formula & space group & system & functional & remark & result & experimental value \\
\hline
trigonal Ga$_{2}$AlN$_{3}$ & No. 156 & - & PET-OMat-S (machine-learned potential) & - & average volume per atom 11.4 Å3/atom & - \\
In3GaAl2N6 & Cm & -2.4% biaxial strain in the (001) plane & r2SCAN meta-GGA & - & directional harmonic mean hole mass ⟨1/m$_{h}$*⟩⁻¹ 0.470 m_0 & - \\
PdPtNi2 & P2/m & - & LDA (VWN) & - & net spin moment 0.50 μB/atom & - \\
cubic HfPtSi & No. 216 & - & r2SCAN meta-GGA & without LO-TO splitting & highest phonon wavenumber at q = 0 (without LO–TO splitting) 260 1/cm & - \\
trigonal Ta$_{2}$W$_{2}$Se$_{5}$Te$_{3}$ & No. 156 & +3% (0001) biaxial strain & r2SCAN+rVV10 & - & theoretical band gap E$_{g}$ 0.00 eV & - \\
10H-zinc(II) sulfide & - & +3% (10-10) biaxial strain & DFT-LDA & - & directional harmonic mean hole mass ⟨1/m$_{h}$*⟩⁻¹ 0.340 m_0 & unstrained ZnS (phase not stated): hole mass = 0.59 m_e \\
tetragonal GeScInTe$_{4}$ & No. 119 & - & PET-MAD-S 1.6 (machine-learned potential) & without LO-TO splitting & highest phonon wavenumber at q = 0 (without LO–TO splitting) 220 1/cm & - \\
tetragonal LuMn$_{4}$Al$_{8}$ & No. 139 & at 2 GPa & r2SCAN meta-GGA & - & N(E) within ~0.4 eV of E$_{F}$ 0.538 states/eV per atom & - \\